Calculations on the gas-phase ion-pair formation e⁻ + AcOtBu → (CH3)3COCO⁺ (as loosely held pieces) + CH3⁻ + e⁻ (parent molecule: tert-butyl acetate) with r2SCAN-D4//ωB97X-D3(BJ) (remark: not checked against measurements) yield a thermochemical threshold at 0 K of 9.40 eV.

With CCSD(T)//ωB97X-D3(BJ), we obtain for the reaction InHFCl(g) + e⁻ → InHF⁺(g) + Cl(g) + 2e⁻ (remark: not checked against measurements) a thermochemical threshold at 0 K of 11.60 eV.

With B2GP-PLYP-D3(BJ)//ωB97X-D3(BJ), we obtain for the dissociative attachment process e + C2H5 → H⁻ + C2H4 in the gas phase (parent molecule: ethyl radical) (remark: not checked against measurements) a thermochemical threshold at 0 K of 1.02 eV.

Calculations on the gas-phase ion-pair formation e⁻ + NbCl4(SMe) → NbCl4⁺ + SMe⁻ + e⁻ with ωB97M-V//ωB97X-D3(BJ) (remark: not checked against measurements) yield a thermochemical threshold at 0 K of 8.01 eV.